DFT results

HSE06@PBE run on SrCaHf2O6 (strontium calcium hafnium oxide) (space group P4/mmm) finished: computed band gap = 5.52 eV